Simulation summary

Q: What does HISS give for SrAuZn2Sn (I4mm)?
A: The V/N is 22.9 Å³/atom.